Calculated properties

* β-silicon nitride (P63/m), Al-C pair (Al_Si–C_Si), charge 0, spin 1/2, about C1 symmetry, nucleus: N with 2 Si at 1.72 Å, with the most spin: r2SCAN on HSE06 geometries e²Qq/h (¹⁴N) 4.62 MHz, integrated spin magnetization in the atom's Voronoi volume 0.720 electrons
* wurtzite AlN (P63mc), vacancy of N, charge -2, spin 1/2, about Cs symmetry, nucleus: N with 4 Al at 1.85 to 2.04 Å, 2.04 Å from the atom with the most spin: r2SCAN on HSE06 geometries e²Qq/h (¹⁴N) 0.34 MHz, integrated spin magnetization in the atom's Voronoi volume 0.059 electrons
* GaN (gallium nitride), vacancy-H pair (v_N–H_i), charge +1, spin 1/2, about Cs symmetry, nucleus: N with 4 Ga at 1.92 to 1.95 Å, 1.92 Å from the atom with the most spin, mean of 4 alike: r2SCAN on HSE06 geometries (remark: this charge is never the stable one) e²Qq/h (¹⁴N) 0.35 MHz, integrated spin magnetization in the atom's Voronoi volume 0.057 electrons